Relaxed structures from a DFT study of interstitial H in amorphous In-Sn-Zn oxide (In:Sn:Zn = 4:1:1)

They can include metastable forms and reference structures, such as a clean host or a free molecule. Learned potentials proposed many of the starting structures, and made any amorphous part.

A periodic cell (HIn40O90Sn10Zn10, charge -1), relaxed in HSE06:
151
Lattice="12.4698 0 0 0 12.4698 0 0 0 12.4698" pbc="T T T"
In 8.696 2.333 0.02
O 1.717 7.256 0.122
O 3.485 0.888 0.209
O 7.37 6.764 0.3
O 12.14 9.254 0.305
In 5.662 1.237 0.422
O 12.252 4.705 0.586
In 3.691 6.135 0.563
In 10.372 5.582 0.666
O 5.246 4.67 0.88
Zn 1.72 0.12 1.021
O 9.455 11.194 0.967
O 7.562 0.676 1.341
In 12.43 2.778 1.337
Sn 7.317 11.147 1.308
O 10.324 2.201 1.407
In 10.357 9.192 1.399
O 6.506 9.29 1.432
O 5.266 11.586 1.404
O 2.216 2.969 1.539
O 7.73 3.453 1.635
Sn 4.483 9.594 1.58
O 2.438 9.313 1.836
O 0.009 0.635 2.031
O 11.258 7.235 1.956
In 0.863 7.481 1.985
O 4.752 7.498 1.998
In 10.465 0.083 2.231
Sn 6.947 7.469 2.187
O 5.391 1.888 2.43
O 2.375 5.938 2.406
O 8.887 7.981 2.487
Sn 6.041 3.887 2.636
O 9.777 5.132 2.606
Zn 4.272 0.222 2.848
O 2.443 12.181 2.824
O 10.636 10.515 3.13
In 9.213 3.207 3.161
Sn 2.408 3.897 3.239
O 6.714 5.779 3.281
O 0.479 3.109 3.434
O 7.459 11.174 3.39
O 4.325 4.412 3.516
O 4.358 10.097 3.532
In 7.122 0.937 3.699
O 9.369 1.006 3.717
Sn 10.132 6.76 3.692
O 0.596 8.583 3.747
In 3.976 6.537 3.785
In 0.983 0.895 3.902
In 2.302 10.064 3.857
O 7.21 3.107 4.221
O 6.72 8.284 4.2
In 8.955 10.254 4.53
O 5.289 0.066 4.585
O 2.722 2.053 4.619
O 11.799 6.037 4.593
O 0.866 11.22 4.808
Zn 12.082 4.097 4.879
O 2.098 4.978 4.916
O 2.933 8.071 4.854
O 10.049 8.462 4.889
In 11.785 9.854 4.915
In 5.886 10.152 4.862
O 10.311 3.282 4.95
In 0.998 7.065 5.233
O 9.105 6.066 5.394
In 6.997 6.46 5.353
O 12.232 1.082 5.638
O 4.884 6.293 5.636
O 7.765 1.01 5.759
In 10.063 1.28 5.827
O 10.375 11.174 5.809
Sn 4.13 0.933 6.001
O 7.547 10.478 6.154
O 3.061 11.598 6.223
In 2.169 3.345 6.322
O 4.957 2.737 6.352
In 7.085 2.916 6.503
Zn 9.932 4.514 6.52
O 12.149 8.428 6.548
In 1.038 12.305 6.744
O 0.241 3.909 6.766
In 3.818 7.75 6.821
Zn 4.667 4.735 6.92
In 10.187 7.528 6.862
O 5.301 9.476 6.928
O 6.686 4.902 7.116
O 1.772 6.863 7.101
O 2.47 1.46 7.17
O 9.072 2.973 7.248
O 7.443 7.402 7.207
In 7.285 12.374 7.379
O 5.179 12.395 7.489
O 9.597 0.333 7.789
O 10.732 5.772 7.855
O 9.387 9.116 7.942
O 2.788 9.233 7.869
Sn 7.317 9.254 7.898
Sn 3.95 10.829 7.942
O 0.13 10.904 7.927
In 10.47 10.908 7.932
O 2.99 4.438 7.968
In 0.85 5.287 8.174
O 4.752 6.648 8.351
In 0.947 8.459 8.357
O 6.96 1.774 8.557
Sn 6.716 6.214 8.77
O 7.649 10.987 8.878
Zn 2.576 1.433 9.093
In 8.958 1.835 9.107
H 11.554 8.056 9.09
O 0.566 0.992 9.196
O 2.746 11.899 9.278
O 1.631 6.591 9.666
O 6.752 8.248 9.663
O 4.831 10.328 9.692
In 3.678 5.56 9.835
O 10.256 3.124 9.925
O 0.031 4.443 9.903
In 10.212 5.203 9.897
O 8.404 6.222 9.856
Zn 5.653 2.181 9.974
In 0.616 11.487 9.954
O 3.707 2.501 10.146
O 5.873 4.897 10.065
O 10.942 10.865 10.095
In 12.134 2.457 10.248
O 0.926 9.389 10.272
Zn 6.407 11.333 10.29
Zn 4.909 8.608 10.557
In 11.366 8.675 10.844
O 5.459 0.362 10.951
O 9.167 0.857 11.021
Zn 8.066 7.782 11.196
In 3.688 11.749 11.215
O 11.141 6.536 11.312
O 4.36 6.986 11.27
In 9.318 11.245 11.295
In 0.756 5.733 11.44
O 2.713 4.784 11.62
O 6.701 2.669 11.664
O 9.51 8.967 11.776
O 7.384 10.79 11.813
O 0.718 2.049 11.948
O 9.07 4.45 11.928
O 1.616 11.495 11.88
In 2.755 2.741 12.001
In 6.884 4.832 11.972
O 3.917 9.771 12.113
In 1.741 9.373 12.23

A periodic cell (In40O90Sn10Zn10), relaxed in r2SCAN:
150
Lattice="12.4698 0 0 0 12.4698 0 0 0 12.4698" pbc="T T T"
O 1.725 7.229 0.101
O 3.488 0.851 0.208
O 7.371 6.755 0.319
In 5.699 1.242 0.429
O 12.193 9.241 0.437
O 12.235 4.684 0.531
In 3.681 6.114 0.544
In 10.375 5.598 0.698
O 5.217 4.622 0.878
Zn 1.734 0.106 0.988
O 9.461 11.146 0.978
In 12.453 2.764 1.326
Sn 7.323 11.138 1.329
O 7.586 0.668 1.38
O 10.351 2.183 1.406
O 5.264 11.572 1.389
O 2.231 2.972 1.545
In 10.359 9.179 1.494
O 6.532 9.277 1.478
O 7.752 3.446 1.639
Sn 4.499 9.572 1.588
O 2.443 9.265 1.857
O 0.048 0.596 2.009
O 11.264 7.193 1.973
In 0.877 7.502 1.986
O 4.773 7.474 1.98
In 10.497 0.056 2.187
Sn 6.964 7.454 2.213
O 5.383 1.866 2.444
O 2.374 5.932 2.429
O 8.908 7.944 2.554
Sn 6.053 3.86 2.65
O 9.846 5.06 2.66
O 2.474 12.137 2.812
Zn 4.303 0.183 2.857
In 9.223 3.16 3.207
O 10.661 10.498 3.188
Sn 2.424 3.871 3.267
O 6.728 5.761 3.303
O 0.47 3.073 3.439
O 7.466 11.161 3.429
O 4.391 10.094 3.54
O 4.344 4.398 3.551
In 7.159 0.926 3.737
O 9.414 0.952 3.7
Sn 10.159 6.706 3.745
In 4.015 6.535 3.768
O 0.576 8.531 3.804
In 1.032 0.846 3.888
In 2.331 10.033 3.889
O 7.236 3.09 4.243
O 6.767 8.283 4.247
In 8.96 10.192 4.533
O 5.348 0.045 4.605
O 2.744 2.046 4.637
O 11.81 5.957 4.645
O 2.964 8.074 4.848
O 0.885 11.178 4.85
Zn 12.026 3.999 4.871
In 5.913 10.164 4.896
O 2.097 4.94 4.953
O 10.078 8.431 4.952
In 11.809 9.807 5.004
O 10.256 3.161 5.101
In 1.057 6.965 5.198
O 9.146 5.998 5.446
In 7.021 6.431 5.38
O 12.335 1.079 5.647
O 4.891 6.282 5.633
O 7.899 1.068 5.819
In 10.182 1.051 5.755
O 10.383 11.191 5.842
Sn 4.182 0.947 6.01
O 7.617 10.482 6.213
O 3.121 11.579 6.218
O 5.048 2.728 6.357
In 2.103 3.309 6.367
In 7.188 2.957 6.592
Zn 10.067 4.477 6.611
O 12.099 8.384 6.701
O 0.158 3.868 6.778
Zn 4.643 4.671 6.831
In 3.866 7.734 6.819
In 1.111 12.284 6.781
In 10.099 7.48 6.915
O 5.361 9.46 6.949
O 6.639 4.943 7.079
O 1.825 6.837 7.071
O 2.533 1.449 7.208
O 7.578 7.404 7.222
In 7.344 12.386 7.405
O 5.237 12.394 7.501
O 8.977 3.367 7.678
O 9.713 0.409 7.82
O 3.002 4.443 7.945
O 2.865 9.221 7.918
O 0.161 10.866 7.938
O 10.871 5.815 7.958
Sn 7.377 9.254 7.959
Sn 4.02 10.825 7.952
In 10.484 10.921 7.986
In 0.714 5.328 8.14
O 9.473 9.087 8.104
In 1.032 8.438 8.312
O 4.785 6.695 8.397
O 6.989 1.743 8.574
Sn 6.738 6.179 8.762
O 7.759 11.009 8.934
Zn 2.639 1.412 9.133
O 0.615 0.957 9.162
In 8.989 1.852 9.181
O 2.772 11.868 9.285
O 1.525 6.63 9.614
O 6.785 8.236 9.689
O 4.909 10.328 9.71
In 3.704 5.471 9.788
O 0.014 4.389 9.887
In 10.175 5.09 9.932
O 8.421 6.21 9.86
Zn 5.695 2.239 9.965
O 5.89 4.818 10.037
In 0.631 11.456 9.954
O 3.747 2.549 10.135
O 0.76 9.262 10.241
O 10.958 10.802 10.152
In 12.201 2.4 10.274
O 10.267 3.005 10.271
Zn 6.457 11.405 10.29
Zn 4.932 8.568 10.524
O 5.474 0.401 10.94
O 9.064 0.77 11.043
In 11.35 8.694 11.021
O 11.162 6.588 11.225
O 4.368 6.939 11.232
Zn 8.057 7.75 11.213
In 3.743 11.712 11.226
In 9.265 11.184 11.289
In 0.744 5.721 11.4
O 2.692 4.774 11.582
O 6.751 2.674 11.659
O 7.33 10.731 11.832
O 9.477 8.931 11.856
O 1.633 11.416 11.85
O 0.79 1.96 11.972
In 2.809 2.735 12.017
O 9.065 4.523 11.955
In 6.87 4.828 11.985
O 3.929 9.715 12.103
In 1.774 9.324 12.223
In 8.758 2.352 12.464

A periodic cell (HIn40O90Sn10Zn10, charge +1), relaxed in r2SCAN:
151
Lattice="12.4698 0 0 0 12.4698 0 0 0 12.4698" pbc="T T T"
In 8.712 2.224 0.039
O 1.718 7.177 0.04
O 3.515 0.834 0.213
O 7.454 6.712 0.331
In 5.679 1.192 0.433
O 12.226 9.144 0.359
In 3.713 6.112 0.571
In 10.317 5.525 0.729
O 12.214 4.628 0.792
O 5.219 4.593 0.891
O 9.505 11.151 0.928
Zn 1.786 0.032 1.08
O 7.607 0.645 1.304
In 0.002 2.666 1.349
Sn 7.36 11.106 1.287
O 10.343 2.151 1.414
O 6.54 9.248 1.399
In 10.391 9.155 1.38
O 5.287 11.545 1.383
O 2.242 2.902 1.6
O 7.727 3.489 1.581
Sn 4.51 9.542 1.572
O 2.452 9.256 1.821
O 0.065 0.578 2.033
O 11.288 7.186 1.989
In 0.896 7.504 1.967
O 4.78 7.463 2.005
In 10.496 0.033 2.229
Sn 6.986 7.456 2.209
O 2.389 5.921 2.419
O 5.428 1.834 2.465
O 8.924 7.994 2.488
O 9.703 5.126 2.641
Sn 6.048 3.859 2.673
Zn 4.315 0.174 2.863
O 2.493 12.138 2.862
In 9.232 3.155 3.129
O 10.624 10.48 3.127
Sn 2.42 3.837 3.328
O 6.685 5.782 3.309
O 7.452 11.161 3.376
O 0.489 3.064 3.49
O 4.354 10.017 3.535
O 4.341 4.386 3.592
In 7.146 0.893 3.721
O 9.383 0.957 3.705
Sn 10.17 6.743 3.706
In 3.983 6.524 3.816
O 0.626 8.575 3.752
In 2.298 10.057 3.874
In 1.015 0.869 3.959
O 7.269 3.081 4.206
O 6.826 8.352 4.217
In 8.898 10.149 4.508
O 5.298 0.001 4.612
O 2.73 2.071 4.689
O 11.777 6.008 4.741
O 0.876 11.257 4.842
O 10.328 3.236 4.907
Zn 12.095 4.037 4.938
O 10.025 8.431 4.919
In 11.786 9.891 4.861
In 5.874 10.206 4.872
O 2.109 5.011 4.984
O 2.928 8.025 4.965
In 1.037 7.041 5.278
O 9.095 6.034 5.362
In 7.033 6.509 5.358
O 12.234 1.121 5.698
O 4.933 6.318 5.676
O 7.801 0.961 5.763
In 10.071 1.235 5.809
O 10.332 11.125 5.826
Sn 4.144 0.99 5.993
O 7.563 10.465 6.206
O 5.104 2.727 6.269
O 3.025 11.693 6.283
Zn 9.824 4.461 6.384
O 12.142 8.449 6.415
In 7.179 2.891 6.506
In 2.161 3.54 6.549
Zn 4.84 4.649 6.751
In 10.208 7.463 6.825
In 1.066 0.007 6.876
O 0.183 3.972 6.864
In 3.786 7.639 6.946
O 5.268 9.468 6.909
O 6.809 4.937 7.103
O 9.146 2.91 7.229
O 7.561 7.474 7.211
O 2.575 1.612 7.256
O 1.681 6.851 7.331
In 7.336 12.391 7.441
O 5.21 12.423 7.511
O 9.633 0.346 7.814
O 10.478 5.631 7.819
O 2.816 9.241 7.885
Sn 7.131 9.29 7.899
O 0.204 10.895 7.927
Sn 3.958 10.859 7.94
In 10.542 10.986 7.926
O 3.354 4.505 7.954
In 0.145 5.652 8.104
O 9.475 9.085 8.067
In 0.847 8.779 8.163
O 4.842 6.779 8.539
O 7.071 1.785 8.584
Sn 6.806 6.244 8.763
O 7.712 10.949 8.908
O 11.809 7.559 9.007
H 9.579 8.71 8.956
O 0.648 0.953 9.068
Zn 2.815 1.438 9.145
In 9.101 1.886 9.131
O 2.802 11.933 9.332
O 6.785 8.294 9.696
O 4.864 10.242 9.651
O 10.522 3.21 9.771
O 0.526 4.609 9.833
In 3.992 5.115 9.865
O 8.48 6.429 9.859
Zn 5.787 2.12 9.984
In 12.427 2.607 10.021
In 10.072 5.201 10.008
In 0.644 11.506 10.016
O 6.124 4.806 10.052
O 11.007 10.812 10.05
O 3.861 2.652 10.173
O 0.982 9.368 10.259
Zn 6.42 11.241 10.31
Zn 4.842 8.418 10.366
O 5.489 0.311 10.926
In 11.517 8.492 10.884
O 9.261 0.849 10.989
O 4.357 6.814 11.199
In 9.375 11.207 11.248
Zn 8.026 7.856 11.278
In 3.747 11.658 11.25
O 11.19 6.373 11.419
O 2.737 4.74 11.636
O 6.73 2.603 11.683
In 0.742 5.506 11.691
O 9.613 8.919 11.705
O 0.781 2.158 11.849
O 7.446 10.71 11.791
O 9.102 4.365 11.86
O 1.645 11.47 11.916
In 2.837 2.71 12.078
In 6.934 4.752 12.077
O 3.955 9.668 12.082
In 1.8 9.331 12.21

A periodic cell (HIn40O90Sn10Zn10, charge +1), relaxed in HSE06:
151
Lattice="12.4698 0 0 0 12.4698 0 0 0 12.4698" pbc="T T T"
O 1.677 7.163 0.044
In 8.7 2.222 0.059
O 3.521 0.834 0.206
O 7.415 6.725 0.315
O 12.216 9.176 0.343
In 5.679 1.163 0.443
In 3.709 6.107 0.591
In 10.347 5.503 0.73
O 12.22 4.596 0.773
O 5.24 4.616 0.909
O 9.51 11.154 0.95
Zn 1.767 0.02 1.054
O 7.609 0.636 1.299
Sn 7.359 11.105 1.295
O 10.344 2.149 1.428
In 0.021 2.659 1.381
In 10.405 9.154 1.389
O 6.54 9.255 1.408
O 5.302 11.542 1.419
O 2.253 2.913 1.601
O 7.741 3.485 1.596
Sn 4.512 9.544 1.576
O 2.455 9.197 1.814
O 0.054 0.569 2.039
O 11.311 7.183 1.978
In 0.923 7.454 1.994
O 4.791 7.463 2.004
In 10.49 0.041 2.243
Sn 6.986 7.454 2.195
O 2.413 5.92 2.435
O 8.936 7.951 2.448
O 5.447 1.837 2.462
O 9.74 5.112 2.635
Sn 6.066 3.859 2.67
O 2.485 12.059 2.804
Zn 4.278 0.211 2.885
In 9.238 3.156 3.14
O 10.634 10.485 3.133
O 6.698 5.781 3.299
Sn 2.481 3.702 3.389
O 7.471 11.164 3.377
O 0.531 2.996 3.511
O 4.339 9.968 3.545
O 4.36 4.368 3.594
In 7.136 0.893 3.734
O 9.381 0.959 3.719
Sn 10.18 6.741 3.683
In 3.987 6.504 3.802
O 0.626 8.557 3.757
In 2.28 10.026 3.817
In 1.026 0.784 3.953
O 7.278 3.076 4.203
O 6.821 8.341 4.191
O 2.823 1.896 4.539
In 8.927 10.189 4.52
O 5.291 12.461 4.618
O 11.797 6.004 4.691
In 5.887 10.2 4.837
O 0.9 11.216 4.828
O 10.347 3.247 4.909
Zn 12.132 4.034 4.912
O 10.024 8.434 4.88
In 11.797 9.879 4.865
O 2.107 4.89 5.007
O 2.908 7.951 4.966
O 9.103 6.049 5.343
In 7.039 6.523 5.335
In 1.015 7.035 5.297
O 12.227 1.081 5.681
O 4.944 6.32 5.666
O 7.797 0.969 5.77
In 10.069 1.266 5.812
O 10.352 11.091 5.841
Sn 4.125 1.011 5.978
O 7.556 10.463 6.176
O 5.122 2.721 6.261
O 2.977 11.773 6.346
Zn 9.859 4.476 6.397
O 12.117 8.432 6.429
In 7.187 2.897 6.511
In 2.104 3.685 6.726
Zn 4.865 4.637 6.718
In 10.152 7.489 6.788
In 1.046 0.059 6.916
O 0.121 4.052 6.894
In 3.777 7.636 6.929
O 5.259 9.498 6.892
O 6.818 4.952 7.116
O 2.553 1.724 7.21
O 9.142 2.921 7.222
O 7.561 7.492 7.189
O 1.656 6.828 7.332
In 7.297 12.406 7.431
O 5.181 12.441 7.502
O 9.643 0.357 7.794
O 10.434 5.695 7.834
O 2.8 9.253 7.825
Sn 7.113 9.304 7.863
O 0.197 10.915 7.931
Sn 3.943 10.871 7.932
In 10.54 11 7.932
O 3.431 4.572 7.997
O 9.479 9.101 8.06
In 0.075 5.716 8.164
In 0.843 8.799 8.161
O 7.084 1.783 8.593
O 4.854 6.868 8.553
Sn 6.805 6.271 8.749
H 9.571 8.721 8.942
O 7.656 10.958 8.862
O 11.843 7.585 9.046
O 0.648 0.977 9.075
Zn 2.823 1.444 9.104
In 9.112 1.875 9.121
O 2.802 11.95 9.323
O 4.819 10.229 9.644
O 10.521 3.226 9.745
O 6.806 8.323 9.665
O 0.565 4.599 9.825
In 4.009 5.141 9.91
O 8.461 6.433 9.854
Zn 5.788 2.066 10.01
In 12.413 2.616 10.049
In 10.021 5.192 10.032
O 10.996 10.871 10.048
In 0.638 11.51 10.014
O 6.12 4.874 10.072
O 3.858 2.627 10.18
Zn 4.831 8.367 10.263
O 0.982 9.384 10.259
Zn 6.407 11.164 10.327
O 5.5 0.266 10.949
In 11.529 8.477 10.912
O 9.27 0.877 10.997
O 4.286 6.837 11.207
In 3.732 11.661 11.242
Zn 8.035 7.867 11.279
In 9.406 11.239 11.286
O 11.189 6.339 11.408
O 6.715 2.602 11.707
O 2.752 4.726 11.656
In 0.754 5.483 11.69
O 9.633 8.923 11.705
O 7.484 10.725 11.801
O 0.776 2.164 11.86
O 9.092 4.367 11.876
O 1.636 11.469 11.893
In 2.831 2.697 12.077
In 6.931 4.756 12.085
O 3.929 9.713 12.115
In 1.794 9.324 12.217

A periodic cell (HIn40O90Sn10Zn10, charge +1), relaxed in r2SCAN:
151
Lattice="12.4698 0 0 0 12.4698 0 0 0 12.4698" pbc="T T T"
In 8.694 2.203 0.076
O 1.635 7.184 0.081
O 12.07 9.232 0.06
O 3.496 0.838 0.191
O 7.357 6.693 0.314
In 5.646 1.146 0.451
In 10.29 5.447 0.649
In 3.695 6.13 0.556
O 12.242 4.659 0.753
O 5.175 4.571 0.914
O 9.48 11.143 0.901
Zn 1.799 0.118 1.075
O 7.604 0.661 1.31
In 10.38 9.144 1.331
Sn 7.355 11.128 1.301
O 10.355 2.172 1.435
In 0.018 2.684 1.353
O 6.538 9.266 1.429
O 5.289 11.565 1.423
O 2.256 2.851 1.645
O 7.735 3.488 1.624
Sn 4.503 9.56 1.601
O 11.257 7.184 1.867
O 2.443 9.173 1.897
O 0.069 0.576 2.046
In 0.865 7.242 2.044
O 4.775 7.467 2.002
In 10.501 0.032 2.164
Sn 6.974 7.455 2.189
O 2.419 5.829 2.429
O 8.92 7.931 2.438
O 5.426 1.812 2.504
O 9.771 5.062 2.616
Sn 6.05 3.836 2.686
O 2.512 12.11 2.847
Zn 4.339 0.123 2.941
O 10.627 10.464 3.076
In 9.224 3.15 3.21
O 6.672 5.792 3.306
Sn 2.442 3.755 3.387
O 7.441 11.205 3.393
O 0.483 3.015 3.509
O 4.369 10.048 3.569
O 9.392 0.929 3.679
O 4.359 4.347 3.652
Sn 10.179 6.718 3.651
O 0.567 8.459 3.733
In 7.142 0.934 3.806
In 4.004 6.495 3.784
In 2.293 9.949 3.889
In 1.058 0.755 3.978
O 7.272 3.108 4.243
O 6.887 8.379 4.232
O 11.854 5.913 4.48
In 8.885 10.144 4.461
O 5.336 0.024 4.702
O 2.738 2.038 4.72
O 10.01 8.428 4.842
In 11.768 9.829 4.815
O 0.89 11.138 4.838
Zn 12.018 3.966 4.896
O 2.908 7.987 4.901
In 5.895 10.2 4.919
O 2.123 4.962 5.011
O 10.233 3.137 5.129
In 1.017 6.944 5.248
In 7.061 6.492 5.335
O 9.16 6.004 5.368
O 4.942 6.356 5.638
In 10.178 0.983 5.702
O 12.325 1.09 5.7
O 10.354 11.169 5.759
O 7.916 1.118 5.86
Sn 4.131 1.067 6.017
O 7.609 10.56 6.203
O 5.188 2.727 6.332
O 2.993 11.824 6.326
O 12.031 8.337 6.407
In 2.05 3.607 6.644
Zn 9.993 4.488 6.554
Zn 4.789 4.632 6.632
In 7.277 2.991 6.694
In 9.974 7.549 6.817
O 0.067 4.099 6.853
In 3.832 7.675 6.884
O 5.357 9.54 6.967
In 1.071 0.093 7.057
O 6.712 5.016 7.059
O 7.592 7.478 7.177
O 1.719 6.88 7.251
O 2.563 1.727 7.364
In 7.307 12.44 7.442
O 5.17 0.059 7.604
O 2.822 9.331 7.633
O 9.731 0.41 7.775
O 8.981 3.533 7.857
O 3.363 4.565 7.92
O 10.594 5.868 7.923
In 0.884 8.86 7.913
Sn 7.361 9.327 7.929
O 0.169 10.854 7.934
Sn 3.977 10.901 7.929
In 10.489 10.946 7.922
O 9.463 9.143 8.057
In 0.207 5.76 8.182
O 7.157 1.756 8.634
O 4.792 6.867 8.558
Sn 6.742 6.268 8.734
O 0.29 0.827 9.004
O 7.715 11.051 8.953
Zn 3.261 1.441 9.118
In 9.232 1.861 9.188
O 2.751 12.036 9.292
O 0.003 7.619 9.371
O 6.758 8.342 9.659
O 4.738 10.266 9.701
O 0.761 4.56 9.755
In 9.86 5.011 9.868
In 3.948 5.112 9.863
O 8.385 6.385 9.859
Zn 5.892 2.161 10.022
In 0.123 2.585 9.997
O 10.659 3.131 9.995
O 6.074 4.809 10.027
H 1.149 8.573 10.117
O 11.008 10.67 10.078
In 0.581 11.493 10.055
O 3.966 2.767 10.22
O 1.558 9.463 10.229
Zn 4.777 8.398 10.262
Zn 6.344 11.25 10.301
In 11.175 8.407 10.78
O 5.402 0.333 10.888
O 9.245 0.805 11.021
O 4.316 6.832 11.183
Zn 7.893 7.818 11.248
In 9.311 11.167 11.21
In 3.669 11.627 11.24
O 11.066 6.26 11.267
In 0.687 5.559 11.587
O 6.705 2.587 11.746
O 2.705 4.771 11.668
O 9.005 4.312 11.836
O 9.425 8.89 11.751
O 7.37 10.775 11.799
O 0.854 2.139 11.865
O 1.567 11.495 11.937
In 2.881 2.757 12.12
In 6.87 4.736 12.067
O 3.879 9.709 12.169
In 1.7 9.368 12.381

A periodic cell (HIn40O90Sn10Zn10, charge +1), relaxed in HSE06:
151
Lattice="12.4698 0 0 0 12.4698 0 0 0 12.4698" pbc="T T T"
In 8.696 2.209 0.086
O 1.625 7.176 0.084
O 12.088 9.245 0.096
O 3.506 0.841 0.187
O 7.328 6.706 0.314
In 5.66 1.132 0.456
In 3.705 6.118 0.571
O 12.233 4.626 0.741
In 10.32 5.458 0.692
O 5.207 4.586 0.921
O 9.495 11.149 0.925
Zn 1.792 0.096 1.06
O 7.611 0.642 1.289
Sn 7.359 11.117 1.3
O 10.36 2.159 1.443
In 0.033 2.678 1.388
In 10.384 9.136 1.352
O 6.541 9.262 1.433
O 5.309 11.556 1.445
O 2.261 2.877 1.633
O 7.752 3.47 1.643
Sn 4.513 9.559 1.605
O 11.281 7.184 1.894
O 2.45 9.127 1.884
O 4.781 7.46 2.001
O 0.07 0.572 2.058
In 0.895 7.254 2.05
In 10.508 0.039 2.178
Sn 6.969 7.445 2.195
O 2.43 5.837 2.443
O 8.925 7.888 2.422
O 5.453 1.811 2.492
O 9.793 5.058 2.641
Sn 6.064 3.831 2.682
O 2.512 12.035 2.799
Zn 4.313 0.152 2.941
O 10.644 10.466 3.078
In 9.232 3.141 3.21
O 6.682 5.77 3.304
Sn 2.478 3.677 3.417
O 7.461 11.187 3.386
O 0.52 2.99 3.517
O 4.366 4.334 3.633
O 4.365 10.001 3.571
O 9.388 0.913 3.688
Sn 10.177 6.724 3.662
O 0.579 8.437 3.746
In 7.136 0.913 3.803
In 4.013 6.479 3.777
In 2.295 9.906 3.857
In 1.08 0.678 3.972
O 7.277 3.083 4.241
O 6.823 8.32 4.205
O 11.839 5.925 4.513
In 8.937 10.23 4.491
O 2.817 1.892 4.565
O 5.324 0.01 4.693
O 9.993 8.45 4.829
In 11.78 9.817 4.807
O 0.913 11.091 4.803
Zn 12.05 3.968 4.879
O 2.9 7.94 4.909
In 5.909 10.166 4.886
O 2.116 4.88 5.031
O 10.268 3.135 5.087
In 7.049 6.485 5.333
In 1.014 6.925 5.255
O 9.154 6.029 5.37
O 4.931 6.336 5.641
In 10.177 1.014 5.714
O 12.331 1.054 5.674
O 7.902 1.069 5.846
O 10.391 11.182 5.763
Sn 4.11 1.065 5.987
O 7.597 10.542 6.169
O 5.175 2.717 6.308
O 12.02 8.349 6.404
O 2.942 11.866 6.375
Zn 10.008 4.496 6.543
In 7.257 2.971 6.623
Zn 4.805 4.62 6.655
In 2.009 3.735 6.781
In 9.957 7.568 6.803
O 0.025 4.167 6.877
In 3.827 7.669 6.877
O 5.345 9.56 6.949
In 1.052 0.154 7.087
O 6.722 5.013 7.076
O 7.574 7.484 7.171
O 2.547 1.81 7.295
O 1.681 6.863 7.256
In 7.244 12.442 7.422
O 5.133 0.064 7.577
O 2.819 9.322 7.628
O 8.982 3.401 7.688
O 9.778 0.419 7.773
O 10.534 5.894 7.949
In 0.875 8.892 7.885
Sn 7.345 9.334 7.901
O 0.166 10.891 7.95
Sn 3.961 10.905 7.924
In 10.485 10.955 7.923
O 3.404 4.602 7.98
O 9.44 9.172 8.012
In 0.132 5.821 8.223
O 7.132 1.741 8.627
O 4.809 6.906 8.554
Sn 6.748 6.282 8.728
O 7.66 11.058 8.898
O 0.379 0.885 9.049
Zn 3.203 1.466 9.069
In 9.19 1.867 9.145
O 12.424 7.691 9.345
O 2.766 12.045 9.291
O 6.777 8.356 9.643
O 4.718 10.259 9.69
O 0.692 4.587 9.773
O 10.599 3.178 9.906
In 3.974 5.124 9.909
O 8.371 6.382 9.87
Zn 5.88 2.101 10.046
In 9.888 5.081 9.956
In 0.044 2.612 10.05
O 6.078 4.865 10.054
H 1.123 8.596 10.092
O 11.008 10.705 10.092
In 0.589 11.507 10.05
O 3.953 2.734 10.221
Zn 4.781 8.366 10.197
O 1.544 9.469 10.238
Zn 6.349 11.185 10.317
In 11.205 8.441 10.826
O 5.433 0.291 10.926
O 9.271 0.848 11.011
O 4.263 6.848 11.189
In 3.672 11.641 11.232
O 11.094 6.289 11.306
Zn 7.905 7.835 11.258
In 9.354 11.22 11.255
In 0.71 5.542 11.622
O 2.718 4.753 11.676
O 6.713 2.593 11.755
O 9.453 8.89 11.778
O 7.424 10.773 11.8
O 0.827 2.158 11.877
O 9.03 4.341 11.881
O 1.569 11.495 11.914
In 2.862 2.737 12.109
In 6.886 4.745 12.074
O 3.869 9.755 12.197
In 1.716 9.365 12.375
